Calculated properties

HfSnO4 (Cmmm), (100) surface, 6.7 Å film / HSE06@PBE / electron affinity 5.5 eV